First-principles data

crystal & space group & system & observed & functional & remark & result \\
\hline
orthorhombic Cu$_{3}$VO$_{6}$ (copper vanadium oxide) & Cmc2$_{1}$ & (130) surface & - & r2SCAN+U & may be polar & surface energy σ 0.87 J/m² \\
rhombohedral BaCu$_{4}$As$_{2}$ (barium copper arsenide) & R-3m & (11-20) surface & - & r2SCAN meta-GGA & - & surface energy σ 0.69 J/m² \\
hexagonal ZrPdZn intermetallic & P6$_{3}$/mmc & - & - & r2SCAN meta-GGA & - & bulk modulus B$_{0}$ 135 GPa \\
Ge4TeSe3 & Pmn21 & - & - & HSEsol & - & mean atomic volume 23.4 A^3/atom \\
cubic PdAsS & P2$_{1}$3 & (100) surface & - & RPBE & - & O adsorption energy (RPBE) 1.449 eV; E$_{ads}$ of OOH (RPBE) 3.75 eV; energy of adsorption of O minus that of OOH using the Hammer–Hansen–Nørskov revised PBE (RPBE) functional -2.30 eV \\
tetragonal W$_{8}$Cr intermetallic & I4/mmm & Fe as a dilute alloying solute & - & r2SCAN meta-GGA & - & solution energy of Fe 0.24 eV; solution enthalpy ΔH$_{sol}$ of Fe at the solid solubility limit 0.24 eV; misfit volume of Fe 0.5 Å³ \\
tetragonal Al8Cu4Pr & I4/mmm & - & - & r2SCAN meta-GGA & - & ΔE$_{f}$ -0.34 eV/atom \\
trigonal LiY$_{3}$Al$_{2}$ intermetallic & P-3m1 & - & - & r2SCAN meta-GGA & - & ΔE$_{f}$ -0.33 eV/atom \\
tetragonal Ba$_{2}$MnO$_{4}$ (barium manganese oxide) & I4/mmm & v$_{O}^{0}$ & - & r2SCAN meta-GGA & - & vacancy-induced change in total magnetic moment 0.00 μ_B \\
Ca4Mg3H14 & P-62m & (11-22) surface & - & r2SCAN meta-GGA & - & surface energy σ 0.69 J/m² \\
Ba2HfO4 & I4/mmm & - & - & DD-r2SCANH with spin-orbit coupling & - & calculated energy gap 5.80 eV \\
SrNi4As2 & R-3m & - & - & r2SCAN meta-GGA & - & modulus of elasticity in shear 33 GPa; tensile modulus 90 GPa \\
monoclinic Sr$_{8}$Mn$_{2}$FeN$_{8}$ (strontium manganese iron nitride) & C2/m & (11-1) surface & - & r2SCAN meta-GGA & - & work function Φ 2.32 eV \\
monoclinic BiInTe (bismuth indium telluride) & C2/m & - & - & HSE06 hybrid DFT & - & calculated lowest direct bandgap 0.90 eV; calculated band gap including spin-orbit coupling 0.19 eV \\
Ag2TiO3 & C2/m & - & - & HSE06 hybrid DFT & - & net magnetic moment μ 0.00 μB per atom \\
hexagonal TaB$_{2}$ & - & spin polarisation off & TaB2 (hexagonal, P6/mmm): formation enthalpy = -209.2 kJ/mol, or -0.7227 eV/atom (298 K) & r2SCAN meta-GGA & - & ΔE$_{f}$ -0.68 eV/atom \\